DFT results

We ran LAK on r2SCAN geometries on a Zn atom (neighbours O at 1.88, 1.93 and 1.98 Å; H at 1.59 Å; nearest metal Ga at 2.97 Å; 1.59 Å from the defect) at interstitial H (charge 0; as H on metal; nearest metals Zn at 1.6 Å, Zn at 1.7 Å, Zn at 2.6 Å, Zn at 2.7 Å and Ga at 3.3 Å) in a-GaZnO (Ga:Zn = 1:5) (remark: a learned potential made the glass; the structure isn't a minimum in HSE06; the isotropic part lacks core polarization; this form is never the stable one in HSE06) and found that its isotropic ⁶⁷Zn hyperfine coupling is 12.1 MHz, its principal ⁶⁷Zn hyperfine value (smallest in size) is 0.8 MHz, its principal ⁶⁷Zn hyperfine value (middle in size) is 5.9 MHz and its principal ⁶⁷Zn hyperfine value (largest in size) is 29.4 MHz.

We ran DFT (r2SCAN) on a Zn atom (neighbours O at 1.92, 1.94, 2.01 and 2.07 Å; H at 1.83 Å; nearest metal Zn at 2.90 Å; 1.83 Å from the defect) at interstitial H (charge 0; as H on metal; nearest metals Zn at 1.8 Å, Ga at 2.2 Å, Zn at 2.4 Å, Zn at 2.6 Å and Ga at 2.7 Å) in amorphous InGaZnO4 generated with a cooling rate of 3 K/ps (remark: a learned potential made the glass; the isotropic part lacks core polarization; this form is never the stable one in HSE06) and found that its isotropic ⁶⁷Zn hyperfine coupling is -47.0 MHz, its principal ⁶⁷Zn hyperfine value (smallest in size) is -32.3 MHz, its principal ⁶⁷Zn hyperfine value (middle in size) is -48.7 MHz and its principal ⁶⁷Zn hyperfine value (largest in size) is -59.9 MHz.

We ran LAK on r2SCAN geometries on a Zn atom (neighbours O at 1.96, 2.01, 2.15, 2.20 and 2.41 Å; H at 1.81 Å; nearest metal Zn at 2.82 Å; 1.81 Å from the defect) at interstitial H (charge 0; as H on metal; nearest metals Zn at 1.8 Å, Zn at 1.8 Å, Ga at 2.9 Å, Ga at 2.9 Å and Zn at 3.2 Å) in amorphous In-Ga-Zn oxide (In:Ga:Zn = 1:3:6) (remark: a learned potential made the glass; the structure isn't a minimum in HSE06; the isotropic part lacks core polarization; this form is never the stable one in HSE06) and found that its isotropic ⁶⁷Zn hyperfine coupling is -19.0 MHz, its principal ⁶⁷Zn hyperfine value (smallest in size) is -2.8 MHz, its principal ⁶⁷Zn hyperfine value (middle in size) is -25.4 MHz and its principal ⁶⁷Zn hyperfine value (largest in size) is -28.9 MHz.

When a Zn atom (neighbours O at 1.98, 2.02, 2.03 and 2.18 Å; nearest metal Zn at 2.92 Å; 2.1 Å from the defect) at an O vacancy (charge +1; the missing O was bonded to 4 Zn; nearest metals Zn at 1.9 Å, Zn at 2.1 Å, Zn at 2.3 Å, Zn at 2.4 Å and Zn at 3.4 Å) in amorphous In-Zn oxide (In:Zn = 1:3) is calculated with HSE06 on r2SCAN geometries (remark: not checked against measurements; a learned potential made the glass; the structure isn't a minimum in HSE06; it may ionize in a larger cell; the isotropic part lacks core polarization; this form is never the stable one in HSE06), the isotropic ⁶⁷Zn hyperfine coupling is 58.2 MHz, the principal ⁶⁷Zn hyperfine value (smallest in size) is 54.1 MHz, the principal ⁶⁷Zn hyperfine value (middle in size) is 56.4 MHz and the principal ⁶⁷Zn hyperfine value (largest in size) is 64.2 MHz.